tetragonal Ca2Pt3ZnSn4 [P-4m2] was studied in r²SCAN, where its formation enthalpy equals -0.69 eV atom⁻¹. Ti11PdP8 [Pbam] was studied in r²SCAN, where its formation enthalpy equals -1.24 eV atom⁻¹. monoclinic U2TaS6 [P21/c] was studied in r²SCAN, where its formation enthalpy equals -1.59 eV atom⁻¹. tetragonal Y2TaNbSi2 [P-4m2] was studied in r²SCAN, where its formation enthalpy equals -0.70 eV atom⁻¹.